Task: estimate the r2SCAN result for Ga2ZrO4 (P2/m).
Answer: crystallographic density D_x 4.84 g/cm^3 and crystal binding energy relative to isolated atoms 5.80 eV atom⁻¹

Task: estimate the r2SCAN result for BNiSc (No. 63) (no spin).
Answer: crystallographic density D_x 5.27 g/cm^3, crystal binding energy relative to isolated atoms 5.46 eV atom⁻¹ and density of states at the Fermi energy 0.55 per eV per atom

Task: estimate the r2SCAN result for CoV (No. 221).
Answer: crystallographic density D_x 7.57 g/cm^3, crystal binding energy relative to isolated atoms 4.85 eV atom⁻¹ and density of states at the Fermi energy 0.425 per eV per atom

Q: What does r2SCAN give for C₅Ni₃Sr₄ (No. 12)?
A: The crystallographic density D_x is 4.59 g/cm^3, the crystal binding energy relative to isolated atoms is 5.12 eV atom⁻¹ and the density of states at the Fermi energy is 0.21 per eV per atom.